{"compound": "zinc-blende gallium(III) phosphide", "space_group": "#216", "system": "platinum at the gallium position, net spin 1 μB at charge 0 and 0 μB at charge -1", "method": "DD-r2SCAN", "remark": "the spin is unsure; a lower electronic state was found; such values missed their lab check", "photoluminescence linewidth at 0 K for recombination of a conduction-band electron with the defect in charge state 0 [eV]": 0.13, "0 K emission peak width (FWHM) for capture of a VBM hole by the -1 charge state [eV]": 0.14}
{"compound": "4H-carborundum", "system": "complex of vanadium at the silicon position and a carbon vacancy defect, on the hexagonal site of C and the hexagonal site of Si, net spin 0 μB at charge -1 and 1 μB at charge -2, in a metastable form at charge -2", "method": "HSE06", "remark": "such values missed their lab check", "0 K emission peak width (FWHM) for capture of a VBM hole by the -2 charge state [eV]": 0.36}
{"compound": "alpha-gallium(III) nitride", "system": "complex of manganese at the gallium position and a nitrogen vacancy defect, net spin 4 μB at charge +1 and 5 μB at charge 0, in a metastable form at charge +1", "method": "HISS", "remark": "such values missed their lab check", "photoluminescence linewidth at 0 K for recombination of a conduction-band electron with the defect in charge state +1 [eV]": 0.48}
{"compound": "zinc-blende CdTe", "space_group": "F-43m", "system": "Sb on Cd's site, net spin 1 μB at charge +2 and 0 μB at charge +1", "method": "HISS", "remark": "such values missed their lab check", "photoluminescence linewidth at 0 K for recombination of a conduction-band electron with the defect in charge state +2 [eV]": 0.15}
{"compound": "rutile stannic oxide", "system": "osmium at the tin position, net spin 3 μB at charge +1 and 2 μB at charge 0", "method": "HSE06", "remark": "such values missed their lab check", "0 K emission peak width (FWHM) for capture of a VBM hole by the 0 charge state [eV]": 0.46}
{"compound": "bixbyite indium sesquioxide", "space_group": "#206", "system": "nitrogen at the oxygen position, net spin 1 μB at charge 0 and 0 μB at charge -1", "method": "HSE06", "remark": "the host also self-traps holes; such values missed their lab check", "0 K emission peak width (FWHM) for capture of a VBM hole by the -1 charge state [eV]": 0.43}
{"compound": "rutile titania", "system": "gold at the titanium position, net spin 0 μB at charge +1 and 1 μB at charge 0", "method": "HISS", "remark": "one charge is never the lowest (negative U); depends on the cell's size; the host also self-traps holes; a lower state was found; such values missed their lab check", "0 K emission peak width (FWHM) for capture of a VBM hole by the 0 charge state [eV]": 0.66}
{"compound": "wurtzite zinc(II) oxide", "space_group": "#186", "system": "cobalt at the zinc position, net spin 4 μB at charge +1 and 3 μB at charge 0", "method": "HISS", "remark": "such values missed their lab check", "photoluminescence linewidth at 0 K for recombination of a conduction-band electron with the defect in charge state +1 [eV]": 0.60}
{"compound": "monoclinic ZrO2", "space_group": "P21/c", "system": "Au on Zr's site, net spin 1 μB at charge -2 and 0 μB at charge -3, in a metastable form at charge -2", "method": "HISS", "remark": "it has rearranged away from the named sites; one vibration describes it poorly; the host also self-traps holes; such values missed their lab check", "0 K emission peak width (FWHM) for capture of a VBM hole by the -3 charge state [eV]": 0.39}
{"compound": "monoclinic indium gallium zinc oxide", "space_group": "#10", "system": "complex of tin at the gallium position and an indium vacancy defect, with its cations ordered, on the In site with 6 O neighbours at a mean 2.19 Å, net spin 1 μB at charge -1 and 0 μB at charge -2", "method": "DD-r2SCAN", "remark": "the same atoms are lower as another defect; such values missed their lab check", "photoluminescence linewidth at 0 K for recombination of a conduction-band electron with the defect in charge state -1 [eV]": 0.52, "0 K emission peak width (FWHM) for capture of a VBM hole by the -2 charge state [eV]": 0.48}
{"compound": "quartz (silicon dioxide)", "space_group": "#154", "system": "complex of magnesium at the silicon position and an oxygen vacancy defect, net spin 1 μB at charge -1 and 0 μB at charge -2, in a metastable form at charge -2", "method": "DD-r2SCAN", "remark": "such values missed their lab check", "photoluminescence linewidth at 0 K for recombination of a conduction-band electron with the defect in charge state -1 [eV]": 0.74, "0 K emission peak width (FWHM) for capture of a VBM hole by the -2 charge state [eV]": 0.72}
{"compound": "diamond cubic Si", "space_group": "Fd-3m", "system": "Bi on Si's site next to interstitial C, net spin 0 μB at charge +1 and 1 μB at charge 0, in a metastable form at charge 0", "method": "HISS", "remark": "such values missed their lab check", "photoluminescence linewidth at 0 K for recombination of a conduction-band electron with the defect in charge state +1 [eV]": 0.07, "0 K emission peak width (FWHM) for capture of a VBM hole by the 0 charge state [eV]": 0.14}
{"compound": "baddeleyite-type hafnium dioxide", "system": "complex of calcium at the hafnium position and an oxygen vacancy defect, on the O site with 3 Hf neighbours at a mean 2.08 Å, net spin 0 μB at charge 0 and 1 μB at charge -1, in a metastable form at charge -1", "method": "HSE06", "remark": "the host also self-traps holes; such values missed their lab check", "0 K emission peak width (FWHM) for capture of a VBM hole by the -1 charge state [eV]": 0.53}
{"compound": "β-gallia", "space_group": "#12", "system": "complex of lithium at the gallium position and an oxygen vacancy defect, on the O site with 3 Ga neighbours at a mean 1.91 Å and the Ga site with 6 O neighbours at a mean 2.00 Å, net spin 1 μB at charge -1 and 0 μB at charge -2, in a metastable form at charge -2", "method": "DD-r2SCAN", "remark": "one charge is never the lowest (negative U); one vibration describes it poorly; the host also self-traps holes; such values missed their lab check", "0 K emission peak width (FWHM) for capture of a VBM hole by the -2 charge state [eV]": 0.54}
{"compound": "ordered Hf0.5Zr0.5O2", "space_group": "#7", "system": "carbon at the oxygen position, on the O site with 1 Hf + 2 Zr neighbours at a mean 2.11 Å, net spin 1 μB at charge +1 and 0 μB at charge 0, in a metastable form at charge +1", "method": "r²SCAN", "remark": "one charge is never the lowest (negative U); the host also self-traps holes; such values missed their lab check", "0 K emission peak width (FWHM) for capture of a VBM hole by the 0 charge state [eV]": 0.51}
{"compound": "bixbyite yttrium(III) oxide", "system": "copper at the yttrium position, on the Y site with 6 O neighbours at a mean 2.28 Å, net spin 2 μB at charge 0 and 1 μB at charge -1, in a metastable form at charge -1", "method": "HSE06", "remark": "such values missed their lab check", "photoluminescence linewidth at 0 K for recombination of a conduction-band electron with the defect in charge state 0 [eV]": 0.50}